1. Cu4 Pd5 V1 in Pmma: r²SCAN (remark: elastically unstable) stiffness coefficient c11 285 GPa, stiffness coefficient c12 146 GPa, stiffness coefficient c13 89.0 GPa, stiffness coefficient c22 199 GPa, stiffness coefficient c23 180 GPa, stiffness coefficient c33 243 GPa
2. Al1 Co3 Ga2 in P4/mmm: r²SCAN E_f -0.31 eV per atom
3. B1 Eu1 Li1 O3 in C2/m: r²SCAN magnetic moment at the Eu site 6.75 μB
4. Ag1 Bi2 S3 Te1 in R3̄m: r2SCAN+rVV10 DOS at the Fermi level 0.36 per eV per atom